rutile TiO₂, Ir-on-Ti substitution (Ir_Ti), charge +2, spin 3/2, about D2h symmetry, nucleus: Ti with 6 O at 1.93 to 2.06 Å, 3.63 Å from the atom with the most spin, mean of 4 alike by DFT-HSE06 (remark: hardly checked against measurements for such a metal) => principal ⁴⁷Ti hyperfine value (smallest in size) -0.44 MHz, principal ⁴⁷Ti hyperfine value (middle in size) -0.47 MHz, principal ⁴⁷Ti hyperfine value (largest in size) -0.90 MHz, core-polarization part of the isotropic ⁴⁷Ti hyperfine coupling -0.03 MHz
MgO, O vacancy complexed with a Ti-on-Mg substitution (V_O–Ti_Mg), charge -1, spin 3/2, about C4v symmetry, nucleus: Ti with 5 O at 2.23 to 2.36 Å, part of the defect and with the most spin by DFT-HSE06 (remark: transition-metal guests' couplings missed their lab check; much of the isotropic part may be the PAW potential's error; the orbital term is left out, and may be large) => principal ⁴⁷Ti hyperfine value (smallest in size) 17.8 MHz, principal ⁴⁷Ti hyperfine value (middle in size) 17.8 MHz, principal ⁴⁷Ti hyperfine value (largest in size) 21.3 MHz, core-polarization part of the isotropic ⁴⁷Ti hyperfine coupling 36.8 MHz
bixbyite In₂O₃, Ti-on-In substitution complexed with a C-on-O substitution (Ti_In–C_O), charge +2, spin 1/2, on the In site with 6 O at a mean 2.19 Å, about C1 symmetry, nucleus: Ti with 5 O at 1.97 to 2.07 Å and 1 C at 1.99 Å, part of the defect, 1.99 Å from the atom with the most spin by DFT-HSE06 (remark: transition-metal guests' couplings missed their lab check) => principal ⁴⁷Ti hyperfine value (smallest in size) 1.25 MHz, principal ⁴⁷Ti hyperfine value (middle in size) 2.80 MHz, principal ⁴⁷Ti hyperfine value (largest in size) 5.04 MHz, core-polarization part of the isotropic ⁴⁷Ti hyperfine coupling -0.41 MHz
GaAs, Ti interstitial (Tiᵢ), charge +2, spin 1, about C3v symmetry, nucleus: Ti with 4 Ga at 2.66 to 2.71 Å and 6 As at 2.79 to 2.87 Å, part of the defect and with the most spin by DFT-HSE06 (remark: transition-metal guests' couplings missed their lab check; much of the isotropic part may be the PAW potential's error; the orbital term is left out, and may be large) => principal ⁴⁷Ti hyperfine value (smallest in size) 22.2 MHz, principal ⁴⁷Ti hyperfine value (middle in size) 22.2 MHz, principal ⁴⁷Ti hyperfine value (largest in size) 33.6 MHz, core-polarization part of the isotropic ⁴⁷Ti hyperfine coupling 43.7 MHz